First-principles data

CAM-B3LYP run on orthorhombic SnTi3O8 (C222, #21) (remark: doubtful: it includes the strain energy of another functional's geometry) finished: ΔH_mix relative to TiO2 (I41/amd) and SnO2 (I41/amd) = 21.12 meV/atom